Computed values

As measured, MoC (Fm-3m) has a band gap of 0 eV (NaCl type, a metal, no gap). At the HSE06 level, cubic molybdenum monocarbide shows a calculated E_gap of 0.00 eV.

At the BLYP level, a (100) slab of Ir₂PdSi₂ (iridium palladium silicide) (P4/mbm) (d_slab = 17.5 Å) shows a calculated E_gap of 0.00 eV.